crystal, symmetry, system, functional, lattice thermal conductivity within one 100 nm grain (a) [W/(m K)], lattice thermal conductivity within one 100 nm grain (b) [W/(m K)], lattice thermal conductivity within one 100 nm grain (c) [W/(m K)]
RbPbIO6, P6322, at 600 K, DFT-r2SCAN, 1.4, 1.4, 0.44